Computed values

| crystal | symmetry | system | experiment | method | remark | result |
|---|---|---|---|---|---|---|
| CaCo2As2 | #139 | neutral Ca vacancy (VCa), 25-atom cell | - | r2SCAN | - | electronic DOS in a window of about ±0.4 eV centered on the Fermi energy 0.545 states/eV per atom; spin polarization near the Fermi level 8.47 %; net spin magnetization integrated over the cell 7.172 μ_B; highest spin moment of any atom 0.771 μ_B |
| TiVFe2 | P4/mmm | - | - | PBE | - | magnetization M 0.20 μ_B/atom |
| cubic CaF2 | - | (111) surface plane, 18.8 Å film | - | r²SCAN+D4 | - | EA 0.86 eV |
| rutile GeO2 | - | substitutional Ga impurity at the Ge site (GaGe), 1 in 8 | - | PBE+D3 | doubtful: it includes the strain energy of another functional's geometry | substitution energy 1.02 eV |
| ordered In0.5Ga0.5P | #166 | - | - | SevenNet-0 (machine-learned potential) | - | atomic volume 18.9 Å³/atom |
| B20 MnSi | P213 | (001) surface, 9.0 Å film | - | PBEsol | doubtful: it includes the strain energy of another functional's geometry | surface energy σ 2.44 J/m^2 |
| MgCdSe2 | R3m | (11-20) surface, 4.3 Å film | - | PBEsol | - | surface energy σ 0.36 J/m^2 |
| hexagonal GaTe | - | - | GaTe (C2/m): formation enthalpy -0.40421 eV/atom (298 K, calorimetry) | MACE-MPA-0 (machine-learned potential) | doubtful: it includes the strain energy of another functional's geometry | formation energy per atom -0.39 eV atom⁻¹ |
| Ge5Si | #8 | substitutional Ga impurity at the Si site (GaSi), under +1.5% of biaxial strain in the (11-20) plane ({110} on the underlying cubic axes), 25% Ga | - | GFN1-xTB (tight binding) | - | theoretical energy of the lowest unoccupied state relative to the highest occupied state 0.000 eV |
| ordered AlAs0.8Sb0.2 | #82 | - | - | PBE | - | theoretical largest energy gap near the Fermi level 1.408 eV; theoretical energy of the lowest unoccupied state relative to the highest occupied state 1.408 eV |
| beta-Mg2Si | - | (110) surface plane, 4.5 Å film | - | r2SCAN | - | ionisation energy 3.88 eV |
| ordered CdS0.2Te0.8 | #160 | - | - | LDA | - | atomic volume 31.2 Å³/atom |
| AsPTe3 | #12 | two-dimensional structure, 2 layers | - | optB86b-vdW | - | electron effective mass m* 0.08 m_e |
| Sb2Te3 | Pnma | sheet, 2 layers | - | PBE+D3(BJ) | - | EA 4.05 eV |
| CoNiCu2Al6 | #156 | - | - | EAM (force field) | - | atomic volume 15.8 Å³/atom |
| HfSnO4 | - | (010)-cut slab, about 7 Å thick ({100} on the underlying tetragonal axes) | - | HSE06@PBE | - | theoretical energy gap 3.92 eV |
| ε-Ti2N | P42/mnm | - | - | LDA | - | electronic DOS in a window of about ±0.2 eV centered on the Fermi energy 0.493 states/eV per atom |
| HfZrSe4 | I-4m2 | (100) surface, 7.9 Å film | - | PET-OMat-S (machine-learned potential) | doubtful: the cell's symmetry or starting geometry may have kept it from a lower structure | surface energy σ 0.28 J/m^2 |
| AlGa2B3N3As3 | #189 | - | - | optB88-vdW | - | hole effective mass (harmonic mean over directions) 0.223 m_e |
| rock-salt TiC | Fm-3m | (110) surface, 9.2 Å film | - | vdW-DF2 | - | electronic DOS in a window of about ±0.2 eV centered on the Fermi energy 0.393 states/eV per atom |
| monoclinic HfO2 | - | (010) surface plane, 7.7 Å film | - | LAK | - | ionisation energy 4.02 eV |
| Sn3PtS7Se | #160 | substitutional As impurity at the Se site (AsSe), 1 in 4 | - | PBEsol | - | net spin magnetization integrated over the cell 0.996 μ_B; highest spin moment of any atom 0.257 μ_B |
| Ga2AlSb3 | #44 | (100) surface plane, 8.7 Å film | - | HSE06 | - | ionisation energy 5.03 eV |
| NbSe2 | #194 | - | - | rev-vdW-DF2 | - | electronic DOS in a window of about ±0.4 eV centered on the Fermi energy 0.597 states/eV per atom |